Crystal, Case, Theory, Remark, Result
adsorbed HCHO → adsorbed CH₂ + adsorbed O on Ir(111) bearing 2.5 Me-amd ligands per nm², "1.61 nm² cell, Me-amd: N,N'-dimethylacetamidinate", rev-vdW-DF2, this method missed its lab check on clean surfaces' barriers, "activation energy from the adsorbed reactant 1.09 eV; Ea of the reverse step, with the products adsorbed apart as the reference 1.13 eV"
reaction Rh(MeCp)(chd)* → Rh(cyclo[C(CH2)CHCHCHCH])(chd)* + H* on Rh(211) precovered with 7.9 NH per nm², "1.78 nm² cell, chd: 1,3-cyclohexadiene", rev-vdW-DF2, this method missed its lab check on clean surfaces' barriers, activation energy from the adsorbed reactant 1.51 eV; transition-state energy relative to the gas-phase reactant 0.51 eV
"CH₃CH(CH₃)OH(a) → CH₃C(CH₃)OH(a) + H(a) on Ru(0001) precovered with 1.3 1,5-COD/nm²", "1.59 nm² cell, cod: 1,5-cyclooctadiene", r2SCAN+rVV10//rev-vdW-DF2, the same calculation in rev-vdW-DF2 missed its lab check on clean surfaces' barriers, activation energy from the adsorbed reactant 0.82 eV